| crystal | space group | functional | remark | mixing energy relative to Mn4FeGa and Mn4CoGa in the C2/m structure [meV per atom] | Hill-averaged Poisson ratio | polycrystalline longitudinal sound velocity [km s⁻¹] | transverse sound velocity vt of the polycrystalline aggregate [km s⁻¹] | elastic Debye temperature θD [K] |
|---|---|---|---|---|---|---|---|---|
| CoFeGa2Mn8 | P-1 | PBEsol | doubtful | 0.750 | 0.305 | 5.942 | 3.146 | 468.5 |